[r2SCAN+rVV10 with HSE06 band edges] tetragonal GeO2(100) contacted by Zr2InN(0001) (remark: this method failed a lab check: a barrier's change between two metals on one substrate): Schottky barrier Φn = -0.127 eV, Schottky barrier Φp = 3.88 eV